Within optB88-vdW, the point defect Cᵢ× in C1 Si1 Ti2 in P6₃/mmc (32-atom supercell) is found to have a density of electronic states g(E) within roughly 0.4 eV on either side of the Fermi level of 0.366 states/eV per atom.
Within DFT (r2SCAN), the point defect Ni_Ru (site 1 of 4) in Nb1 Ru4 Ta3 in P4/mmm (6.25% Ni substitution) is found to have a unit cell dimension a of 3.045 angstrom, a lattice parameter c of 27.16 angstrom, a mean distance between the dopant and its 13 nearest neighbours of 2.843 angstrom and a relative change in volume per atom of -0.548 %.
Cd substituting for Al in NbRu2Al in Fm-3m (1 in 8) was studied in hybrid DFT (HSE06), where its energy of substitution equals 3.1 eV.
The point defect Vac_Te× (site 3 of 9) in In1 Sb5 Te9 in P1 (30-atom supercell) was studied in r2SCAN+D3(BJ), where its average outward relaxation of the first-neighbor shell around the defect equals -0.067 angstrom and its maximum displacement of a host atom from its unrelaxed position equals 0.224 angstrom.
Within HSE06+D3(BJ), a sheet of NbMo2SSe5 in Cm (1 layer) (remark: doubtful) is found to have a work function φ of 5.7 eV.
MnPdAl2 in P4/mmm was studied in AM05, where its density of electronic states g(E) within roughly 0.4 eV on either side of the Fermi level equals 0.533 states/eV per atom, its spin polarisation near the Fermi level equals -21.13 % and its maximum spin magnetic moment on a single atom equals 2.291 μ_B.
The (100) surface of Pt1 Rh2 V1 in Ama2 (slab thickness = 4.3 Å) was studied in hybrid DFT (HSE06), where its density of electronic states g(E) within roughly 0.2 eV on either side of the Fermi level equals 0.865 states/eV per atom.
Within PBEsol+DMFT, Ni substituting for Fe (14-fold site) in ZrFe3Ge2 in P63/mmc (1 in 18) is found to have a largest paramagnetic-state d-shell local moment at long times of 2.472 μ_B and a largest unscreened (instantaneous) d-shell local moment of 2.705 μ_B.
Within SOGGA, the (010) surface of CsNa2F3 in Immm (6.9 Å film) is found to have an E_vac − E_VBM of 5.7 eV.
The point defect In_Tl in Cl6 Na1 Sr2 Tl1 in R3 (on 1 of 4 sublattice sites) was studied in DFT (r2SCAN), where its calculated largest Eg near the Fermi energy equals 4.119 eV and its calculated ε(lowest unoccupied) − ε(highest occupied) equals 4.119 eV.
The point defect Ge_Sn (site 2 of 2) in O2 Sn3 Sr9 in P-3m1 (on 1 of 6 sublattice sites) was studied in DFT (r2SCAN), where its unit cell dimension a equals 7.362 angstrom, its lattice parameter c equals 9.021 angstrom, its mean distance between the dopant and its 12 nearest neighbours equals 3.665 angstrom and its relative change in volume per atom equals -1.036 %.
Ba2 Bi2 Ga1 In1 in Pm was studied in DFT (r2SCAN), where its energy relative to the composition-weighted average of BaGaBi and BaInBi in their P3m1 forms equals 5.589 meV atom⁻¹.